Formula & Space group & Case & Theory & Remark & Result \\
\hline
RhPoBr & - & neutral V_Po in a sheet, 36 atoms/cell & TM & doubtful & EA 3.97 eV \\
Sc6NiGa5 & Cmmm & (010) surface, 20.8 Å film & r2SCAN & - & surface energy σ 1.22 J/m2 \\
Ga2YLa & P4/mmm, no. 123 & - & PBEsol & without LO-TO splitting & ω_max(Γ) 153 cm⁻¹ \\
AlGa7Ge4O20 & P2 & - & PBEsol & - & E_onset (α = 10 μm⁻¹) 4.451 eV; reflectance at 589 nm 10.18 %; RI at 589 nm 1.937; optical constant k at λ = 589 nm 0.000; RI at 193 nm 2.070; optical constant k at λ = 193 nm 0.509 \\